Simulation summary

Mg2ZnAs2P4 in P-42m was studied in PBE (remark: doubtful: the cell and its end members may not have kept one structure), where its enthalpy of mixing ΔH_mix from the P-43m end members Mg3As2P4 and Zn3As2P4 equals 1.924 meV per atom.